Computed values

Calculations on the reaction Si2Cl6(g) + H* → SiCl3* + SiHCl3(g) (exchange with a surface group; the two bonds swap partners) at a surface Ge atom on Ge(110) surface covered with adsorbed hydrogen (surface supercell of 1.36 nm²) with transition-state theory on RPBE//r²SCAN+rVV10 (remark: not checked against measurements) yield a common logarithm of the barrier-crossing frequency per free site, in s⁻¹, from the gas at 1 Torr and 300 °C of -29.2, a common logarithm of the barrier-crossing frequency per free site, in s⁻¹, from the gas at 1 Torr and 400 °C of -24.8 and a common logarithm of the barrier-crossing frequency per free site, in s⁻¹, from the gas at 1 Torr and 500 °C of -21.5.
With transition-state theory on HSE06-D3(BJ)//r²SCAN+rVV10 with a ωB97M-V cluster correction, we obtain for the etch step (*O)2Si(OH)2 + H2O(g) → (*O)Si(OH)3 + *OH (H2O breaking the Si-O back bond; once the site has reacted with 1 H2O) on a-SiO2 (1.4 free OH nm⁻²) (Si site, reactant r(Si-O) = 1.61, 1.63, 1.63, 1.64 Å, rupture of the 1.61 Å bond, A_cell = 1.45 nm²) (remark: r2SCAN+rVV10 missed its lab check on barriers; one patch of a glass that a learned potential made; one site of one small amorphous model; the surface is metastable, as it has a lower form) a log10 of the elementary-step rate per free surface site in s⁻¹ from the gas at p = 1 Torr and T = 250 °C of -8.1, a log10 of the elementary-step rate per free surface site in s⁻¹ from the gas at p = 1 Torr and T = 600 °C of -4.2, a decadic logarithm of the barrier-crossing rate constant in s⁻¹ from the adsorbed state at 25 °C of -15.2, a decadic logarithm of the barrier-crossing rate constant in s⁻¹ from the adsorbed state at 250 °C of -3.6 and a decadic logarithm of the barrier-crossing rate constant in s⁻¹ from the adsorbed state at 600 °C of 2.5.
Calculations on the reaction N-SiH2(NEt2)* + NH2 → N-SiH2(NH2)* + NEt2 (ligand's substitution by a radical; following N-H* + SiH2(NEt2)2 → N-SiH2(NEt2)* + HNEt2; the grafted Si is bonded to one NH of the surface) on β-Si3N4(0001) with 6.0 NH2 and 6.0 NH per nm² (1.50 nm² cell) with transition-state theory on rev-vdW-DF2//r²SCAN+rVV10 (remark: not checked against measurements) yield a common logarithm of the barrier-crossing frequency per free site, in s⁻¹, from the gas at 1 Torr and 100 °C of 2.8, a common logarithm of the barrier-crossing frequency per free site, in s⁻¹, from the gas at 1 Torr and 200 °C of 2.6, a common logarithm of the barrier-crossing frequency per free site, in s⁻¹, from the gas at 1 Torr and 300 °C of 2.5, a common logarithm of the barrier-crossing frequency per free site, in s⁻¹, from the gas at 1 Torr and 400 °C of 2.5, a log10 k (s⁻¹) for barrier crossing from the initial state of the path, 100 °C of 8.9 and a log10 k (s⁻¹) for barrier crossing from the initial state of the path, 200 °C of 9.3.